{"formula": "ScAu2Al intermetallic", "sg": "Fm-3m", "xc": "r2SCAN", "formation energy per atom [eV per atom]": -0.73}
{"formula": "CsTlO2 (cesium thallium oxide)", "sg": "P63/mmc", "xc": "vdW-DF-cx", "formation energy per atom [eV per atom]": -1.06}
{"formula": "Ca4HfN4", "sg": "P-1", "xc": "r2SCAN", "formation energy per atom [eV per atom]": -1.35}
{"formula": "CeTiGe (cerium titanium germanide)", "sg": "I4/mmm", "xc": "r2SCAN", "formation energy per atom [eV per atom]": -0.72}
{"formula": "Cu2ZnSnTe2Se2", "sg": "C2", "xc": "HSE06+D3", "formation energy per atom [eV per atom]": -0.36}
{"formula": "MgPt5P (magnesium platinum phosphide)", "sg": "P4/mmm", "xc": "r2SCAN", "formation energy per atom [eV per atom]": -0.64}
{"formula": "Sr6Rh5O15 (strontium rhodium oxide)", "sg": "R32", "xc": "r2SCAN", "formation energy per atom [eV per atom]": -1.99}
{"formula": "AlNaP2S6", "sg": "Fdd2", "xc": "r²SCAN+rVV10", "formation energy per atom [eV per atom]": -0.77}
{"formula": "Mg3ZnO4 (magnesium zinc oxide)", "sg": "Pm-3m", "xc": "r2SCAN", "formation energy per atom [eV per atom]": -2.62}
{"formula": "Sn3SbSe6", "sg": "P21/m", "xc": "r²SCAN+rVV10", "formation energy per atom [eV per atom]": -0.38}
{"formula": "Sm3SbO7", "sg": "Cmcm", "xc": "PBEsol", "formation energy per atom [eV per atom]": -2.96}
{"formula": "cubic perovskite barium metasilicate", "xc": "HSE06", "formation energy per atom [eV per atom]": -2.56, "lab value": "BaSiO3 (P212121): formation enthalpy = -1623.6 kJ/mol (298 K)"}